Calculated properties

NpPt₃ intermetallic [P6₃/mmc], V_Np (q = 0) (site 1 of 2), 32-atom cell, Np-rich growth conditions / MACE-MPA-0 (machine-learned potential) / formation energy: 3.64 eV
Ba₄GeTeI₂ [P2/m], V_Ba (q = 0) (next to 2 Ge, 3 I and 1 Te), 32-atom cell, μ_i = μ_i(pure element) / DFT-PBEsol (remark: doubtful) / formation energy: 2.90 eV
magnesium tin zinc oxide (Mg₂SnZnO₄) [Pm], V_O (q = 0) (next to 1 Mg, 2 Sn and 1 Zn), 32-atom cell, μ_i = μ_i(pure element) / DFT-HSE06 / formation energy: 3.99 eV
Pt₂Pd₁₃ intermetallic [P1̄], V_Pd (q = 0) (site 1 of 7), 30-atom cell, Pd-rich growth conditions / DFT-PBEsol / formation energy: 1.40 eV